{"compound": "Li3Nb5O14", "space_group": "No. 146", "method": "HSE06", "formation energy from the elements [eV per atom]": -2.66}
{"compound": "Fe5AlB2", "space_group": "I4/mcm", "method": "r2SCAN", "formation energy from the elements [eV per atom]": -0.16}
{"compound": "Mo2Si2O7", "space_group": "No. 162", "method": "r2SCAN+U", "formation energy from the elements [eV per atom]": -2.56}
{"compound": "Mn5Ti4O18", "space_group": "No. 2", "method": "r2SCAN", "formation energy from the elements [eV per atom]": -2.56}
{"compound": "Sn7GeSe16", "space_group": "No. 166", "method": "r2SCAN", "formation energy from the elements [eV per atom]": -0.38}
{"compound": "Ba4GeAs4", "space_group": "P-43n", "method": "HSE06", "formation energy from the elements [eV per atom]": -1.13}
{"compound": "BaHg5", "space_group": "No. 191", "method": "r2SCAN", "formation energy from the elements [eV per atom]": -0.31}
{"compound": "Ba3SiO", "space_group": "No. 140", "method": "r2SCAN", "formation energy from the elements [eV per atom]": -1.39}
{"compound": "Sb2Te2Se", "space_group": "No. 164", "method": "r2SCAN+rVV10", "formation energy from the elements [eV per atom]": -0.20}
{"compound": "Li5Ag2As", "space_group": "P4/mmm", "method": "r2SCAN", "formation energy from the elements [eV per atom]": -0.39}
{"compound": "Zn4Se3S", "space_group": "No. 215", "method": "r2SCAN", "formation energy from the elements [eV per atom]": -0.88}
{"compound": "Ga6W11Te5Se6S17", "space_group": "No. 143", "method": "r2SCAN+rVV10", "formation energy from the elements [eV per atom]": -0.68}
{"compound": "Sc2Sb", "space_group": "No. 129", "method": "r2SCAN", "formation energy from the elements [eV per atom]": -0.90}
{"compound": "Zn2InAsSe2", "space_group": "P3m1", "method": "r2SCAN+rVV10", "formation energy from the elements [eV per atom]": -0.63}
{"compound": "NaLi3Cu2Sn2", "space_group": "No. 160", "method": "r2SCAN", "formation energy from the elements [eV per atom]": -0.24}
{"compound": "Ca3Si2C2", "space_group": "No. 65", "method": "HSE06", "formation energy from the elements [eV per atom]": -0.30}
{"compound": "Ag2MgSnO4", "space_group": "No. 12", "method": "r2SCAN", "formation energy from the elements [eV per atom]": -1.54}
{"compound": "ScMgAl2", "space_group": "P4/mmm", "method": "r2SCAN", "formation energy from the elements [eV per atom]": -0.36}
{"compound": "Ni4Zn3Al", "space_group": "I4/mmm", "method": "r2SCAN", "formation energy from the elements [eV per atom]": -0.35}
{"compound": "KCu2Te2", "space_group": "I4/mmm", "method": "r2SCAN", "formation energy from the elements [eV per atom]": -0.50}
{"compound": "Zn3WS4", "space_group": "No. 215", "method": "r2SCAN", "formation energy from the elements [eV per atom]": -0.40}
{"compound": "KMg3AlSi3O10(OH)2", "space_group": "P1", "method": "r2SCAN", "formation energy from the elements [eV per atom]": -2.81, "experimental value": "KMg3AlSi3O10(OH)2 (phlogopite, C2/m): formation enthalpy -6226.1 kJ/mol (298.15 K)"}
{"compound": "Cs2Na3InO4", "space_group": "No. 14", "method": "r2SCAN", "formation energy from the elements [eV per atom]": -1.53}
{"compound": "Zn2AsBr", "space_group": "No. 122", "method": "HSE06+D3", "formation energy from the elements [eV per atom]": -0.44}